Computed values

HISS gives a complex of a Si vacancy defect and a H interstitial defect in alpha-quartz silica (P3_221) (net spin 1 μB at charge 0 and 0 μB at charge -1, in a metastable form at charge 0 and -1) (remark: such values missed their lab check) a photon energy of vertical emission on electron capture at charge 0, if radiative of 3.68 eV, a vertical defect-to-conduction-band transition energy, initial charge -1 of 7.03 eV, a vertical emission energy for radiative hole capture at charge state -1 of 1.94 eV and a vertical optical ionization energy, hole to the valence band, initial charge state 0 of 5.29 eV.